Computed values

Crystal & Space group & System & Functional & Result \\
\hline
In2SnTeO8 & Cmmm & - & HSE06 & longest center-to-vertex distance in the Sn coordination polyhedron 2.143 Å \\
SnSTe & C2/m, monoclinic & under biaxial strain of +1.6% in the (100) plane & r2SCAN+rVV10 & longest center-to-vertex distance in the Sn coordination polyhedron 2.918 Å; (100) out-of-plane strain -1.586 % \\
SnGe7Si4 & P1, triclinic & - & r2SCAN & longest center-to-vertex distance in the Sn coordination polyhedron 2.608 Å \\